Simulation summary

According to r2SCAN, a two-dimensional structure of Bi$_2$S$_3$ (bismuth sulphide) has an electron affinity of 5.31 eV.